We ran DFT-PBEsol on the orthorhombic CuSbS2 (1 0 0) surface in Pnma (15.0 Å slab) and found that its E_surf is 0.47 J m⁻².
When the L10 NiZn (1 1 0) surface (3.8 Å slab) is calculated with SevenNet-0 (machine-learned potential), the E_surf is 1.41 J m⁻².
We ran PET-OMat-S (machine-learned potential) on the orthorhombic MgHg3ZnTe5 (1 0 0) surface in Imm2 (9.1 Å slab) and found that its E_surf is 0.15 J m⁻².
When the (010) surface of CoB in Cmcm (7.1 Å film) is calculated with SevenNet-l3i5 (machine-learned potential), the E_surf is 2.33 J m⁻².